DFT results

Task: estimate the DFT-r2SCAN result for strontium platinum oxide (SrPt₃O₆) [Cmmm].
Answer: G 65 GPa and E 176 GPa

Task: estimate the DFT-r2SCAN result for Rh₄Zn₃Sn intermetallic [Im3̄m].
Answer: G 88 GPa and E 229 GPa

Q: What does r²SCAN+rVV10 give for Rb₂TiTeS₂(001) surface [Cmcm]?
A: The γ_surf is 0.3 J/m².

Task: estimate the DD-RSH-CAM with spin-orbit coupling result for silver magnesium gallium selenide (AgMgGaSe₃) [Cc].
Answer: calculated DD-RSH-CAM Eg(min. direct) − Eg(fundamental) 0.00 eV

Task: estimate the r²SCAN, averaged at 300 K, over all directions result for lead magnesium oxide (Pb₂MgO₅) [Cmcm].
Answer: avg. mh* 1.56 mₑ

Task: estimate the DD-r²SCANH with spin-orbit coupling result for US2O9 [P-1].
Answer: calculated VBM–CBM gap 6.8 eV

Task: estimate the DFT-r2SCAN result for the (0001) surface plane of MnCoGa intermetallic [P3m1].
Answer: γ_surf 2.0 J/m²

Q: What does r²SCAN+rVV10 give for InGeTe₃ [P3̄1m]?
A: The largest longitudinal-mode acousto-optic figure of merit is 4462.4 10⁻¹⁵ s³/kg, the maximum Brillouin figure of merit n⁷p²/(ρv) is 10367.9 10⁻⁹ m² s/kg, the pressure dependence of the mean index of refraction d⟨n⟩/dP is 140.29 10⁻³ per GPa and the max. stress optical coefficient (SOC) is 213.76 per TPa.

Q: What does DFT-r2SCAN give for terbium gallium telluride (Tb₃GaTe₂) [C2/m]?
A: The average volume per atom is 29 A^3/atom.

Task: estimate the DFT-r2SCAN result for CaRhCu intermetallic [Ima2].
Answer: average volume per atom 18 A^3/atom

Q: What does DFT-r2SCAN give for Zr2N [P42/mnm]?
A: The average volume per atom is 16 A^3/atom.

Task: estimate the DFT-r2SCAN result for hafnium titanium nitride (HfTi₃N₂) [Amm2].
Answer: total magnetic moment per atom 0.0 μ_B/atom